{"compound": "Fe2RuBr8", "space_group": "C2/m", "method": "r2SCAN+U+rVV10", "hole effective mass along the c axis [m0]": 1.9, "mh* (∥ b) [m0]": 5.7}
{"compound": "Nb3W(PO4)6", "space_group": "R3", "method": "r2SCAN+U", "hole effective mass along the c axis [m0]": 22}
{"compound": "C4H7NO6", "space_group": "P2_1/c", "method": "r2SCAN+rVV10", "mh* (∥ b) [m0]": 1.9, "effective mass of holes in the a direction [m0]": 44}
{"compound": "La2AgPdO6", "space_group": "P-1", "method": "r2SCAN", "effective mass of holes in a direction inclined at 12° to [111] [m0]": 0.79, "effective mass of holes in a direction inclined at 14° to [11−1] [m0]": 1.2, "effective mass of holes in a direction inclined at 5° to [1−10] [m0]": 19}
{"compound": "Y2Br2Cl", "space_group": "C2/m", "method": "r2SCAN+rVV10", "mh* (∥ b) [m0]": 4.3, "effective mass of holes at 2° to the a-axis [m0]": 4.5, "effective mass of holes at 2° to the ab-plane normal [m0]": 39}
{"compound": "C19H14IN", "space_group": "P-1", "method": "r2SCAN+rVV10", "hole effective mass along the c axis [m0]": 2.3, "hole effective mass at 14° from the normal to the bc plane [m0]": 12}
{"compound": "RbSmGeSe4", "space_group": "P2_12_12_1", "method": "r2SCAN+rVV10", "mh* (∥ b) [m0]": 0.26, "effective mass of holes in the a direction [m0]": 3.3, "hole effective mass along the c axis [m0]": 8.1}
{"compound": "Li2Y2USe6", "space_group": "C2/m", "method": "r2SCAN+rVV10", "mh* (∥ b) [m0]": 14, "effective mass of holes at 10° to the a-axis [m0]": 29}
{"compound": "Rb3KNa2Bi2", "space_group": "P3m1", "method": "r2SCAN+rVV10", "mh (∥ ab) [m0]": 1.6, "hole effective mass along the c axis [m0]": 3.6}
{"compound": "Rb2K5O2Br3", "space_group": "I4/mmm", "method": "r2SCAN+rVV10", "mh (∥ ab) [m0]": 1.3}
{"compound": "BaY(PO4)2", "space_group": "C2/m", "method": "r2SCAN", "effective mass of holes in the a direction [m0]": 1.6, "mh* (∥ b) [m0]": 1.7}
{"compound": "C22H22N4NiO4", "space_group": "P-1", "method": "r2SCAN+rVV10", "effective mass of holes in a direction inclined at 21° to [11−1] [m0]": 18, "effective mass of holes in a direction inclined at 12° to [111] [m0]": 19}
{"compound": "C12H12N2O4", "space_group": "Cc", "method": "r2SCAN+rVV10", "hole effective mass at 2° from the normal to the bc plane [m0]": 6.6, "valence-band hole effective mass at an angle of 2° to c [m0]": 26}
{"compound": "langasite-type Sr3Al3TaSi2O14", "method": "r2SCAN", "mh (∥ ab) [m0]": 36, "hole effective mass along the c axis [m0]": 1.5}
{"compound": "Na2HfSe3", "space_group": "C2/m", "method": "r2SCAN", "effective mass of holes in the a direction [m0]": 0.43, "mh* (∥ b) [m0]": 0.66, "hole effective mass perpendicular to the ab plane [m0]": 4.4}
{"compound": "GaTaO4", "space_group": "Cmmm", "method": "r2SCAN", "effective mass of holes in the a direction [m0]": 1.7, "mh* (∥ b) [m0]": 1.9, "hole effective mass along the c axis [m0]": 1.9}